Computed values

a-In-Ga-O (cation ratio In:Ga = 1:2), In atom (neighbours O at 2.10, 2.11, 2.13, 2.26, 2.31 and 2.34 Å; nearest metal Ga at 3.09 Å; 4.88 Å from the defect) at an O vacancy (charge +1; the missing O was bonded to 3 Ga; nearest metals Ga at 1.9 Å, Ga at 2.0 Å, Ga at 2.5 Å, In at 3.2 Å and Ga at 3.3 Å) by HSE06 on r²SCAN geometries (remark: a learned potential made the glass; it may ionize in a larger cell; this form is never the stable one in HSE06) -> integrated s spin density within the atom's PAW sphere 0.003 electrons, p component of the local spin magnetization in the PAW sphere 0.001 electrons, d-orbital spin population in the atom's PAW sphere 0.000 electrons
extra Ir atom in FSG dielectric (SiOF) (7% F), Fermi level in the centre of the gap by r²SCAN+rVV10 on r²SCAN geometries (remark: not checked against measurements; the glass is a bond-switching model) -> equilibrium charge state 0.00 e
B2 adsorbed on Mo(110) by RPBE//rev-vdW-DF2 (remark: the same calculation in rev-vdW-DF2 missed its lab check) -> formation energy w.r.t. BH3(g) + H2(g) -1.81 eV
the gas-phase reaction VCl2 → VCl + Cl by PBE0-D3(BJ) -> bond dissociation enthalpy, ΔH_298 455.8 kJ mol⁻¹, entropy change of the reaction at 298 K and 1 bar 127 J/(mol K)
rutile-phase TiO2 containing 1 Be in place of Ti and 2 F in place of O per 8 formula units, most stable configuration found, cell and ions fully relaxed, Cm symmetry, ideal rutile axes (a ≤ b) by r²SCAN+rVV10 (remark: this method missed its lab check; the cell is polar, so this may be a frozen ferroelectric's response; undoped rutile TiO2 comes out much too soft) -> frequency of the soft mode polarized along a 87 cm-1, soft-mode frequency along the b axis 126 cm-1, soft-mode frequency along the c axis 97 cm-1, soft-mode fraction of the ionic dielectric tensor component ε_ion,aa 0.18, soft-mode dielectric strength normalised to the sum over all polar phonons (E ∥ b) 0.17, soft-mode fraction of the ionic dielectric tensor component ε_ion,cc 0.17
CoSi2(111) without adsorbates, its outer trilayer consisting of one Co plane between two Si planes, surface Si atom (bonded to 3 Co and 2 Si, and to N of the adsorbate; level with the adsorbate-free surface's top heavy atom; one of 3 alike) beside intact adsorbed Ti(NMe2)4, adsorption density 0.91 nm⁻² by RPBE ΔSCF on r²SCAN+rVV10 geometries (remark: its lab check passed, but had no case like this) -> Si 2p3/2 core-electron binding energy (CEBE) from EF on a scale anchored to one measured line 99.49 eV, Si 2p3/2 binding energy shift relative to the substrate peak 0.00 eV
Si-terminated Mo3Si(110) with subsurface interstitial C, areal carbon concentration 1.5 nm⁻², lowest-energy configuration with the atom in the first 2.15 Å below the surface by rev-vdW-DF2 (remark: this method missed its lab check on pure metals) -> ΔE_abs of C vs. gas-phase CH4 − 2 H2 (negative = exothermic) 2.45 eV, energy with respect to surface-adsorbed C 0.06 eV
niobium-doped P6₃mc ZnO with 2.08% substitution on the zinc sublattice (8.8×10²⁰ dopant atoms/cm³), periodic array of neutral dopants, at the undoped r2SCAN lattice, site symmetry m, no spin-orbit coupling by TASK on r²SCAN geometries (remark: the same calculation in HSE06 missed its lab check; another form is close in energy, and other methods may prefer it; dopant states pin the Fermi level, so the carrier count is an estimate) -> calculated change in the gap between the host-like VBM and CBM on doping -0.041 eV